First-principles data

Sc4ZrZn(110) slab (#123), 4.5 Å film | vdW-DF-C09 | work function 2.60 eV
InGa3S4 (#160) | DD-RSH-CAM | calculated width of the largest electronic gap close to E_F 2.539 eV | calculated E_LUMO − E_HOMO 2.539 eV
Ge7Si7C2 (#1), Co_Si defect (site 2 of 7), 1 in 14 | PET-OMat-S (machine-learned potential) | substitution energy 0.83 eV
CuGaSTe(010) slab (#9), 12.0 Å film | GGA-PBEsol | E_vac − E_VBM 5.09 eV
Zn3CdHg2S6 (#1) | vdW-DF3-opt1 (remark: doubtful: it includes the strain energy of another functional's geometry) | formation energy referenced to the Cmc21 phases of Cd2HgS3 and Zn2HgS3 4.042 meV/atom
Cr3Mn3O8 (#12), V_Cr⁰ defect (site 2 of 2), 28-atom cell | r2SCAN+rVV10 (remark: not the ground state) | net μ_spin per cell 40 μB | largest local spin magnetic moment μ_spin 4.068 μB
Ta5Mo3 (C2/m) | PET-MAD-S 1.6 (machine-learned potential) | average volume per atom 17.2 A^3/atom
W2SnS5Te (#8), 2D form, 2 layers | HISS | calculated direct gap E_g,dir 0.850 eV
Cs2TlSb(100) slab (#44), 6.9 Å film | GGA-PBEsol | surface energy σ 0.29 J/m^2
Ba2Pd6BSb (#12), B_i⁰ defect, 30-atom cell | HSE12s (remark: doubtful: the average over energy may be far from the value at the Fermi level itself, and can even change the other way) | density of states within about 0.4 eV of the Fermi energy 0.369 states/eV per atom
LuSn2(001) slab (#63), 6.4 Å film | GGA-PBEsol | density of states within about 0.2 eV of the Fermi energy 0.700 states/eV per atom
In2Si2O7 (#227), Cd_Si defect, 1 in 8 | M06-SX | calculated width of the largest electronic gap close to E_F 2.489 eV | calculated E_LUMO − E_HOMO 1.218 eV | net μ_spin per cell 2 μB | largest local spin magnetic moment μ_spin 0.245 μB
Hf2PdAg3 (#99), Pt_Pd defect, 1 in 4 | PET-OMat-S (machine-learned potential) | substitution energy -0.64 eV
WAl12 (#204) | rev-vdW-DF2 | density of states within about 0.4 eV of the Fermi energy 0.326 states/eV per atom
Zr4Fe2Pt2SbAs3 (#5) | r²SCAN | heat of formation -0.85 eV per atom
ZrP2O6F2 (#147), V_P⁰ defect, 33-atom cell | r2SCAN+D3(BJ) | largest local spin magnetic moment μ_spin 1.295 μB
Mg2Sc2Ir4B (#139), Sn_Mg defect, 1 in 8 | HSE | density of states within about 0.4 eV of the Fermi energy 0.210 states/eV per atom
Pt5NiGe4 (Amm2), (010) surface, 3.5 Å film | GGA-PBEsol | E_vac − E_VBM 4.94 eV
LaYIrZn (#216), Ba_La defect, 1 in 8 | r²SCAN (remark: doubtful) | substitution energy 1.46 eV
La2Pd4Ga3Al (#115) | r2SCAN+SOC | density of states within about 0.4 eV of the Fermi energy 0.647 states/eV per atom
InAl2Sb3(010) slab (#44), 20.0 Å film | r²SCAN | average nearest-neighbour interatomic distance 2.692 Å | slab thickness between the outermost nuclei 18.54 Å | shortest interatomic distance d_min 2.645 Å
Y3IrAg2(10-10) slab (#164), 8.6 Å film | GGA-PBEsol | work function 3.38 eV
CaHgI2(11-20) slab (#166), 6.6 Å film | HSEsol | calculated direct gap E_g,dir 4.122 eV
PdSe2 (#205), Hf_Pd defect, 1 in 8 | TM | density of states within about 0.4 eV of the Fermi energy 0.630 states/eV per atom